With r2SCAN+rVV10 and r2SCAN, we obtain for triclinic As₂BiS₄ in P1 a strongest Raman line of 98 cm-1, a strongest Raman line percent of area of 6, a strongest Raman line efficiency of 2700 ×10⁻⁹ per cm per sr, a total Raman efficiency of 49000 ×10⁻⁹ per cm per sr and a mean electronic permittivity of 9.54.
With r2SCAN, we obtain for orthorhombic K₂Li₁₄O₁₄Zr₃ in Immm a strongest Raman line of 123 cm-1, a strongest Raman line percent of area of 9, a strongest Raman line efficiency of 13 ×10⁻⁹ per cm per sr, a total Raman efficiency of 140 ×10⁻⁹ per cm per sr and a mean electronic permittivity of 3.12.
With r2SCAN, we obtain for trigonal MgS₁₄Si₂Y₆ in P3 a strongest Raman line of 403 cm-1, a strongest Raman line percent of area of 28, a strongest Raman line efficiency of 360 ×10⁻⁹ per cm per sr, a total Raman efficiency of 1300 ×10⁻⁹ per cm per sr and a mean electronic permittivity of 6.39.
Calculations on orthorhombic BaF₆Te in Fdd2 with r2SCAN yield a strongest Raman line of 593 cm-1, a strongest Raman line percent of area of 20, a strongest Raman line efficiency of 42 ×10⁻⁹ per cm per sr, a total Raman efficiency of 210 ×10⁻⁹ per cm per sr and a mean electronic permittivity of 2.44.
Calculations on orthorhombic MgO₆PdPt₂ in Cmmm with r2SCAN yield a strongest Raman line of 724 cm-1, a strongest Raman line percent of area of 25, a strongest Raman line efficiency of 1300 ×10⁻⁹ per cm per sr, a total Raman efficiency of 5200 ×10⁻⁹ per cm per sr and a mean electronic permittivity of 8.58.
Calculations on tetragonal Cu₂S in P4₃2₁2 with r2SCAN yield a strongest Raman line of 313 cm-1, a strongest Raman line percent of area of 32, a strongest Raman line efficiency of 5500 ×10⁻⁹ per cm per sr, a total Raman efficiency of 17000 ×10⁻⁹ per cm per sr and a mean electronic permittivity of 11.66.
Calculations on cubic As₄Si₃ in P4̄3m with r2SCAN yield a strongest Raman line of 200 cm-1, a strongest Raman line percent of area of 43, a strongest Raman line efficiency of 24000 ×10⁻⁹ per cm per sr, a total Raman efficiency of 56000 ×10⁻⁹ per cm per sr and a mean electronic permittivity of 13.40.
With r2SCAN+rVV10 and r2SCAN, we obtain for BaLa2Ge2S8 in Cc a strongest Raman line of 358 cm-1, a strongest Raman line percent of area of 30, a strongest Raman line efficiency of 830 ×10⁻⁹ per cm per sr, a total Raman efficiency of 2800 ×10⁻⁹ per cm per sr and a mean electronic permittivity of 5.24.